orthorhombic TaNb14Pd [No. 65]; r2SCAN; permittivity at 633 nm (ε1) -11; permittivity at 633 nm (ε2) 24
monoclinic CuAg2Zn3 [No. 12]; r2SCAN; permittivity at 633 nm (ε1) -17; permittivity at 633 nm (ε2) 15
orthorhombic Li2Au [No. 62]; r2SCAN; permittivity at 633 nm (ε1) -12; permittivity at 633 nm (ε2) 8.6
Hf4C2AsTe [P-6m2]; r2SCAN; permittivity at 633 nm (ε1) 0.50; permittivity at 633 nm (ε2) 17
Sr2Au4ZnGa3 [P-4m2]; r2SCAN; permittivity at 633 nm (ε1) -11; permittivity at 633 nm (ε2) 21
tetragonal Ca2Pt4Ge3Sb [No. 115]; r2SCAN; permittivity at 633 nm (ε1) -9.0; permittivity at 633 nm (ε2) 13
SrSc4Ag5 [P4/mmm]; r2SCAN; permittivity at 633 nm (ε1) -2.4; permittivity at 633 nm (ε2) 8.2
silver subfluoride (Ag2F); r2SCAN; permittivity at 633 nm (ε1) 0.79; permittivity at 633 nm (ε2) 0.30
Nb2Ru2In [Cmcm]; r2SCAN; permittivity at 633 nm (ε1) 16; permittivity at 633 nm (ε2) 34
Sc2Ni [P-62m]; r2SCAN; permittivity at 633 nm (ε1) 3.7; permittivity at 633 nm (ε2) 16
orthorhombic YScIr2Ge4 [No. 71]; r2SCAN; permittivity at 633 nm (ε1) 9.5; permittivity at 633 nm (ε2) 15
orthorhombic Cu4ZnGe [No. 63]; r2SCAN; permittivity at 633 nm (ε1) -17; permittivity at 633 nm (ε2) 15